Calculated properties

[r2SCAN meta-GGA] HfIr8(100) [I4/mmm], 8.2 Å slab: work function = 4.78 eV
[r²SCAN+rVV10] AsGeNiZr [P4/nmm]: density of states within about 0.2 eV of the Fermi level = 0.795 states/eV per atom
[HSE06+D3] HgSe2Te [C2/m], sheet, 3-layer slab: electron affinity = 4.16 eV
[DFT (PBEsol)] IrSrZn2 [R3m], Ir-site Mn, site fraction 1/8: lattice constant a = 4.334 Å, lattice constant c = 15.95 Å, mean distance from the doped site to its 6 nearest neighbours = 2.565 Å, change in volume per atom = 0.318 %